Computed values

rev-vdW-DF2 predicts that Al(C2H5)Br2 adsorbed on the ZrAl3(110) surface, D0₂₃ structure, Al-terminated has a nearest-neighbour Al_ads–Zr_surf distance of 2.92 Å, a shortest Al_ads–Al_surf distance of 2.94 Å, a nearest-neighbour Br_ads–Al_surf distance of 2.47 Å, a max. Al-Br bond length (adsorbate) of 2.68 Å, an Al–C bond distance in the adsorbate of 1.99 Å and a C-C bond length of the adsorbed species of 1.53 Å.